Simulation summary

Formula, Case, Method, Remark, Result
S substituting for Ru at the metastable form of the coincidence interface of RuAl(110) with O-terminated α-quartz SiO2(0001), "solute substitution for Ru at a distance of 2.6 Å from the interface plane, one solute per 1.26 nm², 10:6 surface-cell coincidence, 0° rotation, strain on SiO₂ 1.1% and -1%", r2SCAN meta-GGA, "not checked against measurements; an idealized interface, with no sites tried inside the SiO2; the partner has distorted; the clean interface may be only metastable; a lower, rearranged form isn't counted; the host has moments that may be an artifact; the interface was relaxed in a higher electronic state", segregation energy from a substitutional site in bulk RuAl (negative if bound) -2.75 eV
Cl substituting for Al at the Σ5 (210)[001] symmetric tilt grain boundary in CsCl-type RuAl, one solute atom per 1.19 nm², DFT (PBEsol), not checked against measurements, segregation energy from a substitutional site in bulk RuAl (negative if bound) (most stable site) -1.13 eV
Si substituting for Ru at the coincidence interface of RuAl(110) with Ti-terminated TiN(111), "one solute atom per 1.64 nm², matched at 13:21 surface cells, rotated by 11.3°, TiN strained by 1.7% and -1.2%", DFT (PBEsol), "not checked against measurements; an idealized interface, with no sites tried inside the TiN", segregation energy from a substitutional site in bulk RuAl (negative if bound) (most stable site) -0.60 eV
"Ru-site Cu at the commensurate RuAl(110)/3C-SiC(111) heterointerface, Si-terminated on the SiC side", "solute substitution for Ru at a distance of 3.4 Å from the interface plane, one solute per 1.64 nm², 13:20 surface-cell coincidence, 16.1° rotation, strain on SiC 0.8% and -1.3%", r2SCAN meta-GGA, "not checked against measurements; an idealized interface, with no sites tried inside the SiC; the host has moments that may be an artifact", segregation energy from a substitutional site in bulk RuAl (negative if bound) 0.01 eV
Cl substituting for Ru at the coincidence interface of RuAl(110) with Ta-terminated WC-type TaN(0001), "one solute atom per 1.51 nm², matched at 6:10 surface cells, rotated by 24.7°, TaN strained by 1.6% and -0.5%", RPBE, "not checked against measurements; an idealized interface, with no sites tried inside the TaN", segregation energy from a substitutional site in bulk RuAl (negative if bound) (most stable site) -0.56 eV